First-principles data

Within PW91, the (110) facet of CrSi2 (chromium disilicide) in I4/mmm, No. 139 (8.7 Å thick) (remark: doubtful) is found to have a work function φ of 4.21 eV. In experiments on CrSi2 (P6222), the work function is 3.9 eV (approximate mid-value of reported values).
Within r²SCAN, the ordered Ta0.5Nb0.5P (010) surface in Imm2, No. 44 (8.4 Å thick) is found to have a work function φ of 4.82 eV.